- gas-phase ion-pair formation e⁻ + HfCp(NH2)2 → HfCp(NH2)⁺ + NH2⁻ + e⁻: PBE0-D3(BJ)//ωB97X-D3(BJ) (remark: not checked against measurements) thermochemical threshold at 0 K 9.69 eV